Calculated properties

Mo3Si (Pm-3n), free-standing 1.16 nm thick (100) film, 9 atomic layers, both faces Mo/Si-terminated, 300 K, current along the more conductive in-plane <100> axis by PBEsol + non-self-consistent spin-orbit coupling on rescaled r²SCAN geometries (remark: not checked against measurements) → conductance per unit width in the ballistic limit (Fermi energy shifted by -0.2 eV) 12.1 G₀/nm, conductance per unit width in the ballistic limit (Fermi energy shifted by -0.1 eV) 11.8 G₀/nm, conductance per unit width in the ballistic limit (Fermi energy shifted by +0.1 eV) 12.9 G₀/nm, conductance per unit width in the ballistic limit (Fermi energy shifted by +0.2 eV) 13.2 G₀/nm
step c-[CH2CH2CH2CHCH2CH2CHCH](ad) → cod(ad) + H(ad) on the (100) facet of Rh, cod: 1,5-cyclooctadiene by optB88-vdW//rev-vdW-DF2 (remark: not checked against measurements) → reaction energy with each species adsorbed separately -0.29 eV
wurtzite ZnO (P63mc), Pt on Zn's site, net spin 0 μB at charge 0 and 1 μB at charge -1, in a metastable form at charge 0 by DFT-HSE06 → (0/−) acceptor level above the valence band 2.25 eV, (0/−) acceptor level below the conduction band 0.29 eV
Sn-substituted γ-InSe (R3m, 2% Sn on the In site, 3.4×10²⁰ cm⁻³), bulk layered crystal, periodic array of neutral dopants, site beside 3 Se and 1 In (in its layer's upper half, along z), at the undoped r2SCAN+rVV10 lattice, site symmetry m by r²SCAN+rVV10 (remark: not checked against measurements; another form is close in energy, and other methods may prefer it) → mean normal strain (ε_xx + ε_yy + ε_zz)/3 on freeing the cell 0.060 %, relative change in lattice parameter c on relaxing the cell 0.120 %, lattice strain perpendicular to the c axis upon cell relaxation 0.030 %, linear lattice strain per unit dopant concentration 1.77 Å^3, calculated strain-induced band-gap shift (dopant lattice strain only) 0.002 eV
Si(111) slab with the remaining surface sites capped by H atoms, reaction Br* + H* → HBr(g) (recombinative desorption) at two neighbouring top atoms (Si-Br and Si-H), simulation box cross-sectional area: 1.15 nm2 by r²SCAN+rVV10 (remark: the saddle covers only part of the step) → saddle-point distance R(Br···H) of the bond formed in the reaction 1.72 angstrom, TS bond length of the scissile Si-H bond 1.72 angstrom, TS bond length of the scissile Si-Br bond 3.81 angstrom, transition-state ν_imag (lower bound) 461 1/cm
zincblende BP (No. 216), Cd_{B} defect by r²SCAN with HSE06 band edges (remark: not converged with the cell's size; such peaks were too low in GaN; this method missed its lab check on levels) → emission maximum assuming radiative electron capture by a center of charge 0 0.91 eV
MgO (Fm-3m), B on Mg's site next to N on O's site, charge -1, spin 1/2, about Cs symmetry, nucleus: N with 1 B at 1.42 Å and 5 Mg at 2.09 to 2.21 Å, part of the defect, 1.42 Å from the atom with the most spin by r²SCAN on HSE06 geometries (remark: this charge is never the stable one; in a test radical the isotropic part was over 25% off the all-electron value) → ¹⁴N Fermi contact hyperfine constant 24.3 MHz, dipolar hyperfine coupling T of ¹⁴N (A∥ = A_iso + 2T) 3.24 MHz
α-cristobalite SiO2(101) surface with 4.9 single silanol groups per nm², gain peak (mostly the O-H stretch of OH bonded to Si) in the infrared difference spectrum (after less before, reacting groups only, field normal to the surface, 20 cm-1 line width) of the step O-SiMe3* + AlCl3 → O-AlCl2* + SiMe3Cl (earlier: SiMe3(NMe2) binds at O-H and loses NMe2 as HNMe2), computational cell 1.6 nm² in area by r²SCAN+rVV10 (remark: such values missed their lab check in r2SCAN+rVV10; the product may have lower forms) → harm. freq. 3803 1/cm
an O vacancy with 2 N in place of 2 O beside it near the interface of amorphous HfO2 on amorphous In2O3, 6.5 Å into the amorphous In2O3 from interface 1 by DFT-HSE06 (remark: one site in one model; involves a charge at which two N have bonded as N2 or its anion; the defect moves or rebonds away from this site) → total spin magnetic moment (q = +4) 0.00 μB
monoclinic Ga2O3, Li_{Ga}–N_{O} pair, charge +2, at a 3-fold site of O and a 4-fold site of Ga, C1 symmetry, local vibrational mode: the 3rd highest of 3 by PBEsol at r²SCAN's lattice (remark: its lab check passed, but had no case like this; may lie within the host's longitudinal optical band) → harmonic frequency calculated in the 80-atom host supercell with one k-point 804 1/cm
CuAu-I ordered In0.5Ga0.5As, Te_{As}–V_{As} pair, In and Ga in alternate (001) planes (the real alloy is mostly random), charge +2, atom: As with 2 Ga at 2.41 to 2.49 Å and 2 In at 2.64 to 2.67 Å, 4.0 Å from the defect by DFT-r2SCAN → ground-state partial charge on arsenic from Bader analysis -0.68 e, Δq_Bader(As) relative to the pristine bulk 0.01 e
Ta2N (P-31m), dissolved Y, rich limits set by the pure elements or spontaneous vacancies, ignoring other compounds by DFT-r2SCAN (remark: this method missed its lab check) → Q (V_Ta mechanism, equilibrium, Ta-rich, from the most stable site) 6.15 eV, equilibrium E_a for Ta-vacancy-assisted diffusion from the ground-state site, N-rich 4.61 eV
amorphous In-Ga-Zn oxide (In:Ga:Zn = 2:3:1), Ga atom (bonded to 4 O; 3.08 Å from the defect) at interstitial H (charge +1; as a hydroxyl; nearest metals Zn at 2.3 Å, Ga at 2.6 Å, In at 2.6 Å, In at 2.7 Å and Ga at 2.9 Å) by DFT-r2SCAN (remark: such values missed their lab check; a learned potential made the glass) → quadrupole interaction constant C_Q of the ⁷¹Ga nucleus 17.0 MHz, quadrupole asymmetry parameter η 0.65
SiO2 on Si0.75Ge0.25(110) pseudomorphic to Si, O atom (bonded to 2 Si at 1.63 to 1.64 Å with an angle of 125°; 2.5 Å from the defect's centre; 1.1 Å into the amorphous SiO2 from the interface) at interstitial H (charge +1; 1.4 Å into the Si0.75Ge0.25 from the interface) in a stack by PBEsol ΔSCF on HSE06 geometries (remark: atoms' shifts narrowly missed their lab check; one small model of the interface) → O 1s CLS vs. the same atom with the defect absent 0.58 eV, O 1s initial-state shift referenced to the same atom without the defect 0.62 eV, final-state term of ΔE_B(O 1s) relative to the same atom in the defect-free model -0.04 eV
a-In–Ga–Zn–O with cation ratio In:Ga:Zn = 2:1:2, O atom (bonded to 2 In, 1 Ga and 1 Zn; 3.31 Å from the defect) at an O vacancy (charge +2; the missing O was bonded to 2 In, 1 Ga and 1 Zn; nearest metals Ga at 1.6 Å, Zn at 2.1 Å, In at 2.6 Å, In at 2.8 Å and Zn at 3.4 Å) by DFT-r2SCAN (remark: not checked against measurements; a learned potential made the glass; without the cell's charged background, about 0.2 eV higher per unit of positive charge; with the core hole its sign may differ) → O 1s BE shift (initial state only) vs. mean O BE of the defect-free film -0.27 eV, O 1s binding energy shift in the initial-state approximation, relative to the same atom without the defect 0.08 eV
amorphous GaZnO_x (Ga/Zn = 2/1), O atom (bonded to 2 Ga; 1.63 Å from the defect) at interstitial H (charge -1; as a hydroxyl; nearest metals Zn at 2.3 Å, Ga at 2.4 Å, Ga at 2.5 Å, Zn at 2.6 Å and Ga at 3.3 Å) by HSE06 on r²SCAN geometries (remark: such values missed their lab check; a learned potential made the glass; it may ionize in a larger cell; metals trap two of the electrons) → NQCC C_Q for ¹⁷O -4.46 MHz
HfN (No. 225), freestanding 1.69-nm-thick (111)-oriented thin film, 13-layer slab, Hf-terminated on both sides by RPBE on rescaled r²SCAN geometries (remark: functionals differ widely on its moments; another spin state competes) → highest atom-resolved magnetic moment 0.30 μB, minimum local magnetic moment (negative if antiparallel to the largest) -0.02 μB, sum of local magnetic moments per 13-atom cell 0.58 μB
amorphous Si2N2O with NH2, OH and NH surface densities of 1.7, 3.4 and 3.4 nm⁻², respectively, etch step (*O)SiF3 + HF(g) + HF(g) → *OH + HF(g) + SiF4(g) (HF breaking the last Si-O back bond, with a second HF as the proton's relay; once the site has reacted with 2 HF; the site also has a dative bond to *NH2), the Si whose 1.77 Å bond is severed, initially bonded to F (1.64, 1.64, 1.67 Å), N (1.75 Å) and O (1.77 Å), simulation cell of 1.18 nm² by RPBE//r²SCAN+rVV10 (remark: not checked against measurements; its edge-sharing tetrahedra may be unusually reactive; one patch of a glass that a learned potential made; one site of one small amorphous model; the by-product is still bonded; the reference surface relaxed to a lower form; the surface is metastable, as it has a lower form) → relative energy of the adsorbed product state (separated reactants = 0) -0.74 eV, energy change on desorption of both gaseous product molecules -0.51 eV
Al3Sc (No. 221), Ta substituting for Al at the (111) coherent twin boundary, mirror twin by r²SCAN (VASP) → relaxation volume at a bulk-like site far from the fault plane 6.4 Å^3
zinc-blende BAs, Zn-on-B substitution, most stable configuration of each charge state by DFT-HSE06 (remark: not checked against measurements) → ΔE^f (q = 0, hydrostatic, ΔV/V_0 = -1.5%) 202 meV, ΔE^f (q = 0, hydrostatic, ΔV/V_0 = +1.5%) -197 meV, formation energy relative to the unstrained crystal at -2% biaxial strain in the (001) plane, most stable orientation, defect charge 0 318 meV, strain-induced shift in formation energy for the lowest-energy defect orientation, uniaxial stress along [110], -1% strain, q = 0 40 meV, strain-induced shift in formation energy for the lowest-energy defect orientation, uniaxial stress along [110], +1% strain, q = 0 -126 meV
alpha-NbO2 (I41/a), interstitial B by DFT-r2SCAN (remark: a lower state may be missing) → number of unpaired spins in charge state +3 0.0, number of unpaired spins in charge state +2 1
a-BN (sp²), reaction B-N + HBr → B-Br + H-N of one molecule with one B-N bond, local geometry of one bond selected for a low transition state: length 1.45 Å, B–N–B angles involving it 112° and 115°, 3 N nearest neighbours at the attacked B, 3 B at the leaving N by rev-vdW-DF2 on r²SCAN+rVV10 geometries (remark: the same calculation in r2SCAN+rVV10 missed its lab check on reaction energies; the glass is a bond-switching model; the molecule splits at another bond first; the attacked bond doesn't fully break) → reaction energy relative to the gas-phase molecule and the pristine glass (negative = exothermic) -0.93 eV
a-In–Ga–Zn–O with cation ratio In:Ga:Zn = 1:1:4, O atom (bonded to 1 In, 1 Ga and 1 Zn; 2.76 Å from the defect) at interstitial H (charge +1; as a hydroxyl; nearest metals Zn at 2.4 Å, Ga at 2.4 Å, Zn at 2.6 Å, In at 2.7 Å and Ga at 3.3 Å) by DFT-r2SCAN (remark: not checked against measurements; a learned potential made the glass; includes a lasting rearrangement of the glass; without the cell's charged background, about 0.2 eV higher per unit of positive charge; with the core hole its sign may differ) → O 1s BE shift (initial state only) vs. mean O BE of the defect-free film 0.40 eV, O 1s binding energy shift in the initial-state approximation, relative to the same atom without the defect 0.06 eV
chlorine substituting for oxygen in amorphous indium zinc oxide with In:Zn = 1:3, mean across sites by DD-PBE0 (remark: a learned potential made the glass; not checked against measurements; some sites trap no further electrons; some of its traps are shallow in r2SCAN, and may ionise in a larger cell) → (+/−) transition level below the conduction band -1.03 eV
ordered Mg0.5Zn0.5Se (No. 115), Pt_{Zn} defect, alloy with ordered site occupancies by r²SCAN+rVV10 with HSE06 band edges → zero-phonon line energy E_ZPL for capture of a hole by the defect with charge -1 1.79 eV, relaxation energy E_rel (hole capture, initial charge -1) 0.78 eV, avg. phonon energy (h⁺ capture at q = -1) 15 meV, Huang–Rhys factor (lower bound) for hole capture in the -1 charge state 51.8, classical hole capture barrier (q = -1) 0.32 eV, full width at half maximum of the emission band at room temperature for hole capture at charge -1 0.48 eV
Ge (Fd-3m) substitutionally doped with 1.4×10²¹ cm⁻³ S (3.12 at.%), periodic dopants in the neutral charge state, undoped r2SCAN lattice vectors, spin-orbit effects omitted, bottom of the conduction band taken at L by TASK on r²SCAN geometries (remark: not checked against measurements; its carriers are neither clearly free nor bound) → calculated mean energy of the in-gap impurity band above the valence band maximum 0.91 eV, calculated lower edge of the impurity band (IB) in the bandgap relative to E_V 0.16 eV, calculated energy above the VBM of the top of the impurity band in the bandgap 1.19 eV, fractional occupancy f of the in-gap impurity band 93 %, proportion of the impurity-induced gap states residing on sulfur 13 %, contribution from the neighbours of S to the impurity band in the band gap 39 %
diffusion of the pair of substitutional P and a vacancy on Al sites along the (112)[1-10] symmetric tilt grain boundary in θ-CuAl2 by RPBE (remark: not checked against measurements) → segregation energy relative to the same defect in bulk CuAl2 (negative = favourable) -0.88 eV
amorphous InGaZnO4 with 6.9 OH per nm², band of the bend of NH bonded to C and Si (mixed with the antisymmetric deformation of CH3 bonded to C; the higher in wavenumber of 2 such; one mode per cell) at the reacting site before the step O-SiH2(NHtBu)* + H2O → O-SiH2(OH)* + tBuNH2 (earlier: SiH2(NHtBu)2 binds at O-H and loses NHtBu as tBuNH2), 1.2 nm² cell by DFT-PBEsol (remark: not checked against measurements; one small patch, and a learned potential made the glass; rough, from few k-points) → in-plane IR intensity per cell (x + y) 6.7 km/mol
aminated monoclinic HfO2(001), with 3.8 bridging NH2 and 3.8 bridging OH per nm², O atom (bonded to N of the surface) of reacted O3 (split into HO2 (with H from the slab, on Hf) and H2NO (with NH2 from the slab, with no bond to the surface)), coverage 0.95 per nm² by r²SCAN ΔSCF on r²SCAN+rVV10 geometries (remark: not checked against measurements; the surface is metastable, as it has a lower form; other products may be lower) → initial-state contribution to the O 1s core-level shift relative to O bonded to O in gas-phase O3 -2.21 eV
ordered Mg0.125Zn0.875Se (No. 216), Ga_{Zn} defect, ordered-alloy host, Wyckoff position 24g, coordinated by 4 Se atoms (mean bond length 2.46 Å) by r²SCAN with HSE06 band edges (remark: a further charge may be stable; this method missed its lab check) → maximum stable charge state, q_max 1 e, lowest stable charge state q 0.00 e
gas-phase protolysis Ni(CH2CHCH2)Cp + H2O2 → Ni(OOH)Cp + CH3CHCH2 by PW6B95-D3(BJ)//ωB97X-D3(BJ) (remark: the same calculation in ωB97M-V missed its lab check on transition metals' reaction enthalpies) → H(products) − H(reactants) at 298 K -1.1 kJ/mol
β-ZrF4(100), ligand transfer F* + TiBr4 → Br* + TiFBr3, which hands Br to a top Zr atom (originally bonded to 6 F), 1.54 nm² cell by r²SCAN+rVV10 (remark: the saddle may be that of another motion) → ΔZPE of activation from the adsorbed state 0.00 eV, zero-point vibrational energy correction to the TS energy, with separated reactants as the zero of energy 0.03 eV